Relaxed structures from a DFT study of interstitial Na at the perfect basal screw dislocation in GaN (P63mc)

They can include metastable forms and reference structures, such as a clean host or a free molecule. Learned potentials proposed many of the starting structures, and made any amorphous part.

The defect in the dipole's cell (Ga288N288Na, charge -1), relaxed in r2SCAN:
577
Lattice="16.6421 -15.5336 1.5917 16.5744 15.5336 -1.592 0 0 12.7345" pbc="T T T"
Ga 10.363 8.076 -0.608
Ga 21.425 8.088 -0.551
N 12.205 7.447 -0.461
N 21.432 10.042 -0.52
Ga 12.199 10.672 -0.481
N 21.434 4.839 -0.404
Ga 12.22 5.498 -0.398
N 17.73 7.455 -0.407
Ga 15.893 8.088 -0.391
N 15.894 10.039 -0.404
Ga 17.735 10.672 -0.407
N 15.895 4.864 -0.286
Ga 17.736 5.503 -0.295
N 17.729 12.624 -0.342
Ga 15.889 13.26 -0.317
N 12.199 2.265 -0.155
Ga 15.864 2.913 -0.085
N 17.673 2.264 -0.026
N 25.987 2.261 -0.027
Ga 21.31 2.862 0.044
Ga 29.779 2.914 0.088
N 15.901 -0.325 0.186
Ga 12.235 0.319 0.2
Ga 17.733 0.316 0.202
N 3.867 2.265 0.19
Ga 15.922 -2.271 0.329
N 12.246 -2.909 0.388
N 17.754 -2.921 0.376
N 21.379 -0.405 0.37
N 10.423 -0.321 0.38
Ga 10.411 -2.265 0.519
Ga 21.426 -2.32 0.516
N 22.921 2.101 0.498
Ga 26.047 5.492 0.458
N 10.414 -5.479 0.608
Ga 7.613 2.897 0.562
N 7.617 4.845 0.618
Ga 23.301 -4.873 0.714
N 23.278 -2.932 0.742
Ga 23.196 0.273 0.666
N 24.246 4.852 0.706
Ga 24.208 8.061 0.788
Ga 6.701 -4.856 0.894
N 6.688 -2.898 0.937
N 27.007 -5.51 0.962
Ga 9.447 5.483 0.981
N 9.432 7.433 0.971
Ga 26.994 -2.261 1.075
N 20.495 7.444 1.062
Ga 13.13 8.087 1.137
N 13.13 10.036 1.115
Ga 20.502 10.667 1.091
N 28.836 -2.912 1.196
Ga 4.852 -2.28 1.152
N 26.997 -0.304 1.201
N 13.142 4.859 1.22
Ga 20.497 5.483 1.19
N 14.968 7.454 1.203
Ga 18.66 8.083 1.175
N 18.66 10.037 1.176
Ga 14.968 10.674 1.188
Ga 6.645 0.342 1.297
N 9.393 2.249 1.261
N 18.647 4.862 1.305
Ga 14.977 5.503 1.292
N 14.965 12.624 1.261
Ga 18.655 13.258 1.257
N 4.838 -0.328 1.369
N 32.535 -0.325 1.419
Ga 28.825 0.314 1.362
Ga 13.122 2.912 1.433
Ga 1.148 0.32 1.452
N 14.944 2.27 1.523
N 20.324 2.228 1.639
N 28.804 2.268 1.635
Ga 18.565 2.909 1.566
N 15.03 -13.27 1.666
Ga 18.69 -12.62 1.719
Ga 26.975 2.913 1.726
N 13.16 -0.321 1.81
N 18.625 -0.348 1.827
Ga 14.986 0.32 1.76
Ga 4.8 2.918 1.824
N 13.202 -10.672 1.897
N 18.707 -10.671 1.886
Ga 15.031 -10.03 1.868
N 15.002 -2.911 1.933
Ga 20.458 0.294 1.901
Na 24.343 2.886 1.931
Ga 20.541 -10.032 1.993
N 15.019 -8.082 1.965
Ga 18.695 -7.453 2.008
Ga 13.179 -7.442 2.011
N 13.174 -5.494 2.048
N 18.686 -5.511 2.021
Ga 15.012 -4.859 1.991
Ga 13.167 -2.269 1.96
Ga 18.671 -2.288 1.971
Ga 9.443 0.319 1.962
N 6.591 2.232 2.018
N 26.99 4.855 2.023
N 9.483 -8.074 2.138
N 20.536 -8.087 2.11
Ga 20.527 -4.89 2.116
N 20.497 -2.957 2.097
N 9.462 -2.904 2.147
Ga 9.472 -4.857 2.213
Ga 6.668 5.48 2.201
Ga 24.236 -7.462 2.329
N 24.239 -5.512 2.323
N 24.249 -0.364 2.272
Ga 24.23 -2.291 2.35
Ga 23.271 5.426 2.4
N 23.275 7.405 2.398
N 7.636 -5.505 2.457
Ga 26.077 -4.869 2.543
Ga 7.638 -2.26 2.519
N 26.07 -2.925 2.633
N 10.39 4.848 2.615
Ga 10.364 8.076 2.577
Ga 21.438 8.065 2.633
N 3.918 -2.911 2.743
N 7.684 -0.317 2.741
N 12.206 7.448 2.725
N 21.438 10.027 2.662
Ga 12.204 10.669 2.702
Ga 29.766 -2.271 2.807
Ga 26.029 0.327 2.821
N 21.434 4.829 2.775
Ga 12.221 5.499 2.79
N 17.729 7.455 2.777
Ga 15.892 8.089 2.793
N 15.893 10.04 2.779
Ga 17.734 10.672 2.776
N 17.729 12.624 2.841
N 29.774 -0.32 2.939
Ga 10.377 2.906 2.855
N 15.893 4.864 2.9
Ga 17.732 5.504 2.891
Ga 15.889 13.261 2.865
N 2.078 -0.325 3.018
Ga 3.902 0.331 3.008
Ga 31.604 0.318 3.022
N 12.199 2.266 3.038
Ga 15.856 2.914 3.11
Ga 21.334 2.857 3.147
N 17.661 2.265 3.182
Ga 29.758 2.915 3.248
N 17.773 -13.268 3.287
Ga 15.947 -12.622 3.269
N 26.045 2.255 3.33
N 15.954 -10.673 3.443
N 15.896 -0.325 3.376
Ga 12.235 0.32 3.387
Ga 17.727 0.317 3.393
N 22.965 2.045 3.4
N 3.868 2.265 3.373
Ga 12.251 -10.03 3.5
Ga 17.785 -10.032 3.484
Ga 15.92 -2.271 3.516
N 21.363 -0.409 3.536
N 21.47 -10.667 3.586
N 12.247 -8.079 3.601
N 17.776 -8.085 3.592
Ga 15.939 -7.444 3.56
N 15.932 -5.497 3.585
Ga 12.246 -4.859 3.644
Ga 17.771 -4.863 3.607
N 12.243 -2.911 3.573
N 17.753 -2.918 3.57
N 10.422 -0.32 3.563
Ga 21.467 -7.455 3.722
Ga 10.403 -7.446 3.726
N 21.465 -5.509 3.727
Ga 10.41 -2.264 3.699
Ga 21.422 -2.321 3.693
Ga 7.613 2.898 3.746
Ga 26.05 5.492 3.676
N 10.408 -5.492 3.788
Ga 23.188 0.245 3.761
N 7.617 4.846 3.803
N 23.304 -8.103 3.898
Ga 23.304 -4.866 3.899
N 23.281 -2.922 3.926
N 24.225 4.826 4.029
Ga 24.206 8.099 3.957
N 27.009 -5.509 4.147
Ga 6.699 -4.853 4.069
N 6.687 -2.896 4.117
Ga 9.445 5.486 4.165
N 9.431 7.437 4.156
N 20.494 7.447 4.245
Ga 4.851 -2.277 4.333
Ga 27.007 -2.272 4.256
Ga 13.132 8.087 4.323
N 13.131 10.035 4.301
Ga 20.501 10.673 4.268
N 28.847 -2.918 4.377
N 27.029 -0.331 4.383
N 9.391 2.248 4.446
N 13.147 4.86 4.408
Ga 20.499 5.489 4.37
N 14.972 7.453 4.39
Ga 18.659 8.084 4.357
N 18.66 10.038 4.358
Ga 14.97 10.673 4.373
N 14.969 12.622 4.445
Ga 18.654 13.26 4.439
Ga 6.644 0.344 4.48
Ga 28.845 0.318 4.544
Ga 24.114 2.897 4.495
N 18.655 4.865 4.487
Ga 14.984 5.502 4.482
N 4.838 -0.326 4.552
N 32.535 -0.322 4.598
Ga 1.149 0.321 4.632
Ga 13.128 2.913 4.625
N 14.954 2.273 4.725
Ga 18.602 2.913 4.745
N 15.015 -13.266 4.83
N 20.383 2.264 4.816
N 28.873 2.266 4.827
Ga 18.692 -12.619 4.901
Ga 27.055 2.93 4.876
Ga 15.025 -10.03 5.042
N 13.163 -0.319 4.996
N 18.651 -0.33 5.013
Ga 14.989 0.323 4.951
Ga 4.799 2.919 5.007
N 13.194 -10.67 5.061
N 18.709 -10.669 5.069
N 15.016 -8.08 5.146
N 15.003 -2.907 5.12
Ga 13.167 -2.267 5.143
Ga 9.442 0.318 5.146
Ga 20.484 0.33 5.073
Ga 20.542 -10.028 5.177
Ga 13.178 -7.438 5.185
Ga 18.699 -7.445 5.193
N 13.175 -5.49 5.228
N 18.695 -5.499 5.207
Ga 15.012 -4.855 5.174
Ga 18.681 -2.272 5.156
N 6.59 2.233 5.202
N 27.036 4.882 5.202
N 9.469 -8.08 5.328
N 20.537 -8.083 5.296
Ga 20.535 -4.867 5.308
N 9.463 -2.893 5.327
N 20.513 -2.926 5.298
Ga 9.475 -4.843 5.388
N 24.274 -0.33 5.421
Ga 6.667 5.483 5.384
Ga 24.236 -7.454 5.515
N 24.239 -5.503 5.51
Ga 24.24 -2.264 5.526
N 7.641 -5.481 5.631
Ga 23.248 5.591 5.591
N 23.254 7.527 5.565
Ga 26.077 -4.864 5.725
Ga 7.637 -2.259 5.701
N 26.071 -2.92 5.812
N 10.389 4.849 5.797
Ga 10.363 8.083 5.762
Ga 21.416 8.105 5.816
N 21.427 10.056 5.848
N 3.917 -2.907 5.922
N 7.683 -0.316 5.924
N 12.203 7.45 5.908
Ga 12.202 10.672 5.886
Ga 29.77 -2.273 5.991
Ga 26.065 0.347 5.96
Ga 10.375 2.907 6.038
N 21.448 4.887 5.962
Ga 12.219 5.501 5.973
N 17.738 7.453 5.965
Ga 15.899 8.087 5.979
N 15.896 10.039 5.963
Ga 17.737 10.673 5.96
N 17.73 12.625 6.025
N 29.784 -0.325 6.124
N 15.914 4.864 6.088
Ga 17.757 5.5 6.083
Ga 15.89 13.261 6.051
N 2.076 -0.323 6.201
Ga 3.901 0.332 6.191
Ga 31.612 0.319 6.206
N 12.196 2.266 6.221
N 23.184 2.257 6.215
Ga 15.896 2.914 6.302
Ga 21.409 2.932 6.302
Ga 15.944 -12.62 6.441
N 17.724 2.277 6.383
N 26.116 2.298 6.428
Ga 29.797 2.921 6.427
N 17.771 -13.267 6.463
N 15.952 -10.671 6.619
N 15.918 -0.317 6.56
Ga 12.234 0.321 6.571
Ga 17.753 0.328 6.581
N 3.865 2.266 6.554
Ga 12.28 -10.013 6.678
Ga 17.784 -10.028 6.663
Ga 15.939 -7.44 6.741
Ga 15.927 -2.265 6.699
N 10.422 -0.318 6.748
N 21.455 -0.309 6.713
N 21.47 -10.666 6.769
N 12.258 -8.063 6.781
N 17.777 -8.081 6.773
N 15.936 -5.492 6.767
Ga 12.252 -4.85 6.825
Ga 17.774 -4.853 6.79
N 12.246 -2.905 6.757
N 17.761 -2.905 6.754
Ga 26.117 5.589 6.832
Ga 10.419 -7.415 6.896
Ga 21.47 -7.446 6.905
N 21.475 -5.497 6.91
Ga 10.411 -2.262 6.883
Ga 21.461 -2.256 6.874
Ga 23.275 0.396 6.882
Ga 7.611 2.899 6.929
N 10.412 -5.469 6.962
N 7.616 4.846 6.985
N 23.304 -8.1 7.081
Ga 23.31 -4.841 7.084
N 23.299 -2.886 7.109
N 24.271 5.11 7.093
Ga 24.449 3.167 7.219
Ga 24.217 8.103 7.15
N 27.006 -5.5 7.333
Ga 6.699 -4.852 7.255
N 6.687 -2.894 7.3
Ga 9.444 5.487 7.347
N 9.429 7.438 7.337
Ga 27.005 -2.262 7.431
N 20.506 7.457 7.439
Ga 4.851 -2.278 7.516
N 27.025 -0.314 7.55
Ga 13.132 8.087 7.504
Ga 18.666 8.086 7.546
N 13.132 10.036 7.483
N 18.661 10.041 7.544
Ga 20.5 10.682 7.459
N 28.843 -2.914 7.561
N 9.389 2.249 7.629
N 13.148 4.861 7.588
Ga 20.537 5.498 7.581
N 14.971 7.453 7.57
Ga 14.971 10.673 7.556
N 14.967 12.623 7.629
Ga 18.653 13.263 7.624
N 4.836 -0.326 7.735
Ga 6.643 0.344 7.664
Ga 28.856 0.318 7.724
N 18.696 4.86 7.683
Ga 14.985 5.502 7.66
N 32.535 -0.323 7.786
Ga 1.149 0.322 7.818
Ga 13.131 2.914 7.802
N 14.956 2.272 7.893
Ga 18.712 2.907 7.939
N 15.044 -13.267 8.016
N 20.584 2.29 8.028
N 28.913 2.264 7.999
Ga 18.688 -12.618 8.082
Ga 14.994 0.324 8.129
Ga 27.107 2.925 8.056
N 13.209 -10.663 8.244
N 18.707 -10.668 8.249
Ga 15.036 -10.025 8.226
N 13.167 -0.317 8.178
N 18.7 -0.311 8.192
Ga 4.796 2.918 8.19
N 15.021 -8.076 8.329
N 15.005 -2.904 8.3
Ga 13.17 -2.264 8.326
Ga 18.697 -2.262 8.336
Ga 9.441 0.32 8.33
Ga 20.545 0.338 8.28
Ga 20.54 -10.027 8.358
Ga 13.183 -7.432 8.37
Ga 18.701 -7.441 8.374
N 13.176 -5.485 8.412
N 18.702 -5.493 8.387
Ga 15.014 -4.852 8.357
N 6.588 2.234 8.385
N 27.042 4.882 8.373
N 20.538 -8.081 8.475
N 9.506 -8.005 8.508
Ga 20.542 -4.852 8.482
N 9.464 -2.892 8.511
N 20.531 -2.905 8.461
Ga 9.478 -4.843 8.575
N 24.235 -0.209 8.638
Ga 6.665 5.482 8.566
Ga 24.235 -7.45 8.696
N 24.239 -5.498 8.687
Ga 24.223 -2.197 8.711
N 7.641 -5.473 8.822
Ga 23.32 5.554 8.796
N 23.275 7.501 8.77
Ga 26.068 -4.844 8.906
Ga 7.637 -2.259 8.885
Ga 10.361 8.085 8.941
N 26.054 -2.889 8.991
N 10.389 4.849 8.979
Ga 21.434 8.101 9.008
N 21.434 10.054 9.033
N 3.917 -2.901 9.11
N 7.682 -0.315 9.108
N 12.203 7.452 9.09
N 17.733 7.452 9.143
N 15.894 10.039 9.147
Ga 12.203 10.668 9.069
Ga 17.734 10.674 9.144
Ga 29.767 -2.274 9.176
Ga 26.09 0.33 9.151
Ga 10.375 2.907 9.219
N 21.505 4.864 9.175
Ga 12.219 5.501 9.154
Ga 15.896 8.088 9.16
N 17.729 12.626 9.209
Ga 15.888 13.261 9.235
N 29.777 -0.325 9.313
N 15.908 4.863 9.264
Ga 17.748 5.499 9.255
N 2.075 -0.321 9.387
Ga 3.901 0.332 9.376
Ga 31.608 0.317 9.393
N 12.197 2.266 9.398
N 17.723 2.27 9.518
Ga 15.898 2.912 9.461
Ga 24.551 3.065 9.46
Ga 15.95 -12.621 9.631
Ga 29.793 2.912 9.629
N 17.776 -13.267 9.65
N 15.923 -0.318 9.736
N 26.292 2.22 9.655
N 3.865 2.266 9.74
Ga 21.49 2.919 9.671
N 15.954 -10.671 9.806
Ga 17.786 -10.029 9.847
Ga 12.234 0.321 9.752
Ga 17.76 0.323 9.754
Ga 12.292 -10.015 9.865
Ga 15.941 -7.44 9.925
N 15.936 -5.492 9.949
N 12.247 -2.902 9.939
N 17.764 -2.908 9.925
Ga 15.93 -2.266 9.879
N 10.422 -0.318 9.93
N 21.452 -0.33 9.924
N 21.468 -10.666 9.951
N 12.266 -8.063 9.968
N 17.778 -8.082 9.953
Ga 17.775 -4.855 9.969
Ga 12.256 -4.846 10.011
Ga 26.128 5.551 10.035
Ga 10.432 -7.404 10.096
Ga 21.469 -7.448 10.084
N 21.473 -5.499 10.085
Ga 10.411 -2.262 10.067
Ga 21.452 -2.272 10.066
Ga 7.611 2.898 10.112
N 10.417 -5.461 10.156
N 7.616 4.846 10.167
N 23.303 -8.1 10.261
Ga 23.309 -4.844 10.259
N 23.298 -2.89 10.282
Ga 23.274 0.324 10.253
N 24.326 4.904 10.327
Ga 24.223 8.106 10.343
Ga 6.703 -4.846 10.442
N 23.188 2.233 10.422
N 27.004 -5.497 10.508
N 6.688 -2.89 10.486
Ga 9.445 5.487 10.529
N 9.43 7.438 10.519
Ga 27.001 -2.279 10.624
N 20.493 7.454 10.613
Ga 20.5 10.677 10.642
N 28.843 -2.92 10.745
Ga 4.852 -2.275 10.702
Ga 13.131 8.087 10.688
Ga 18.658 8.086 10.725
N 13.129 10.036 10.668
N 18.66 10.04 10.726
Ga 14.969 10.673 10.74
N 27.019 -0.345 10.751
Ga 6.644 0.344 10.848
N 9.39 2.248 10.811
N 13.146 4.86 10.769
Ga 14.982 5.501 10.839
Ga 20.507 5.498 10.753
N 14.97 7.453 10.752
N 14.965 12.622 10.813
Ga 18.654 13.261 10.808
N 4.837 -0.324 10.92
Ga 28.842 0.31 10.917
N 18.662 4.865 10.856
N 32.532 -0.323 10.973
Ga 1.146 0.321 11.004
Ga 13.131 2.913 10.978
N 14.957 2.271 11.062
Ga 18.616 2.911 11.109
N 15.043 -13.269 11.206
N 20.399 2.251 11.183
N 28.906 2.255 11.212
Ga 18.688 -12.62 11.269
Ga 14.994 0.322 11.306
Ga 27.099 2.913 11.264
N 13.209 -10.67 11.436
N 18.705 -10.67 11.435
Ga 15.037 -10.03 11.413
N 13.166 -0.318 11.358
N 18.66 -0.335 11.376
Ga 4.798 2.917 11.374
Ga 20.54 -10.03 11.541
N 15.023 -8.08 11.513
Ga 15.015 -4.855 11.54
N 15.005 -2.908 11.48
Ga 13.17 -2.265 11.51
Ga 18.683 -2.279 11.52
Ga 9.442 0.318 11.514
Ga 20.495 0.312 11.468
Ga 13.186 -7.435 11.559
Ga 18.697 -7.449 11.557
N 13.177 -5.488 11.597
N 18.693 -5.504 11.569
N 20.514 -2.936 11.636
N 6.59 2.233 11.569
N 27.053 4.86 11.574
N 20.536 -8.085 11.656
N 9.501 -8.037 11.693
Ga 20.534 -4.875 11.662
N 9.464 -2.892 11.697
Ga 9.481 -4.841 11.765
Ga 6.667 5.479 11.75
Ga 24.234 -7.456 11.877
N 24.237 -5.504 11.868
Ga 24.227 -2.278 11.915
N 24.24 -0.344 11.867
N 23.261 7.47 11.933
N 7.644 -5.475 12.009
Ga 23.261 5.517 11.967
Ga 26.074 -4.866 12.095
Ga 7.638 -2.259 12.071
Ga 24.164 2.821 12.134
N 26.065 -2.922 12.186
N 10.389 4.848 12.162
N 3.917 -2.904 12.294
N 7.682 -0.316 12.293
Ga 26.041 0.3 12.329
Ga 29.765 -2.276 12.361
Ga 10.377 2.905 12.401
N 29.772 -0.329 12.502
N 2.076 -0.323 12.57
Ga 3.902 0.33 12.56
Ga 31.602 0.315 12.579
N 17.772 -13.267 12.838
Ga 15.943 -12.624 12.823
N 15.95 -10.674 12.996
Ga 17.783 -10.034 13.033
N 21.469 -10.667 13.135
Ga 12.291 -10.021 13.058
N 17.776 -8.087 13.139
Ga 15.938 -7.445 13.111
N 15.931 -5.498 13.134
N 12.263 -8.07 13.152
Ga 12.252 -4.855 13.196
Ga 17.77 -4.865 13.154
Ga 21.466 -7.46 13.269
Ga 10.422 -7.428 13.287
N 21.464 -5.515 13.271
N 23.304 -8.104 13.446
